Task: estimate the r2SCAN+rVV10 result for AgCuIn₂Sn₂S₈ (space group C222₁).
Answer: formation energy -0.59 eV atom⁻¹